[transition-state theory on HSE06-D3(BJ)//r2SCAN+rVV10] a-SiO₂ slab with 4.1 surface OH per nm², reaction O-[C3H9Si]* + HfCp(OMe)3 → O-Hf(C5H5)(OMe)2* + [C3H9Si]OMe (HfCp(OMe)3 = (cyclopentadienyl)trimethoxohafnium) at a full inhibitor layer of (dimethylamino)trimethylsilane (bound by SiMe3(NMe2) + H* → SiC3H9* + C2H7N; 2.8 per nm²), 10 Pa gas pressure, 1.45 nm² cell (remark: not checked against measurements; one patch of a glass that a learned potential made; the slab has a lower form; with estimated vibrations): log10 of the net rate per site in s⁻¹, ignoring competing reactions (150 °C) = -19.8, log10 of the net rate per site in s⁻¹, ignoring competing reactions (250 °C) = -17.4, log10 of the net rate per site in s⁻¹, ignoring competing reactions (350 °C) = -15.8